DFT results

formula	functional	nearest-neighbor Ir distance at the step foot [Å]	Bader partial charge at the base of the step [e]	magnitude of the Hirshfeld-partitioned spin moment at the step foot [μB]
a single In adatom at an A step (with a square microfacet) of Ir(111)	r2SCAN+rVV10	2.79	0.66	0.00